r²SCAN gives Ag4OF (space group P2/m) an Ag 4d orbital occupancy per atom of 9.8, a band center ε_4d − EF of occupied Ag states of -3.43 eV, an O 2p orbital occupancy per atom of 5.1, a band center ε_2p − EF of occupied O states of -2.63 eV, a F 2p orbital occupancy per atom of 5.7 and a band center ε_2p − EF of occupied F states of -4.95 eV.
r²SCAN predicts that Hf1 In1 Ti6 (space group Amm2, #38) has an In 5p orbital occupancy per atom of 2.8 and a band center ε_5p − EF of occupied In states of -2.43 eV.